Simulation summary

SnCoRh2 (space group I4/mmm)
functional: DFT (r2SCAN)
mean linear thermal expansion (100 K): 13.0 ppm/K
mean linear thermal expansion (200 K): 18.1 ppm/K
mean linear thermal expansion (300 K): 19.3 ppm/K

Ti3HfN4 (space group Pm-3m)
functional: DFT (r2SCAN)
mean linear thermal expansion (100 K): 3.7 ppm/K
mean linear thermal expansion (200 K): 6.7 ppm/K
mean linear thermal expansion (300 K): 8.2 ppm/K
mean linear thermal expansion (400 K): 9.0 ppm/K
mean linear thermal expansion (500 K): 9.4 ppm/K
mean linear thermal expansion (700 K): 9.9 ppm/K

Sn3Ba4O10 (space group I4/mmm)
functional: DFT (r2SCAN)
mean linear thermal expansion (1000 K): 11.0 ppm/K
mean linear thermal expansion (1300 K): 11.1 ppm/K

Au2SrO4 (space group I41/a)
functional: DFT (r2SCAN)
mean linear thermal expansion (1000 K): 10.1 ppm/K
mean linear thermal expansion (1300 K): 10.2 ppm/K

MgCuP (space group Pnma)
functional: DFT (r2SCAN)
mean linear thermal expansion (100 K): 10.9 ppm/K
mean linear thermal expansion (200 K): 16.1 ppm/K
mean linear thermal expansion (300 K): 17.7 ppm/K
mean linear thermal expansion (400 K): 18.3 ppm/K
mean linear thermal expansion (500 K): 18.6 ppm/K
mean linear thermal expansion (700 K): 18.9 ppm/K

AlMnNi2 (space group Fm-3m)
functional: DFT (r2SCAN)
mean linear thermal expansion (100 K): 5.0 ppm/K
mean linear thermal expansion (200 K): 8.7 ppm/K
mean linear thermal expansion (300 K): 9.9 ppm/K
mean linear thermal expansion (400 K): 10.4 ppm/K
mean linear thermal expansion (500 K): 10.6 ppm/K
mean linear thermal expansion (700 K): 10.9 ppm/K

V3SrO7 (space group Pnma)
functional: r²SCAN+U
mean linear thermal expansion (200 K): 6.7 ppm/K
mean linear thermal expansion (300 K): 8.5 ppm/K
mean linear thermal expansion (400 K): 9.4 ppm/K
mean linear thermal expansion (500 K): 9.8 ppm/K
mean linear thermal expansion (700 K): 10.2 ppm/K

In2SbAs (space group P-4m2)
functional: r²SCAN+rVV10
mean linear thermal expansion (100 K): 2.5 ppm/K
mean linear thermal expansion (200 K): 4.6 ppm/K
mean linear thermal expansion (300 K): 5.1 ppm/K
mean linear thermal expansion (400 K): 5.3 ppm/K
mean linear thermal expansion (500 K): 5.4 ppm/K
mean linear thermal expansion (700 K): 5.5 ppm/K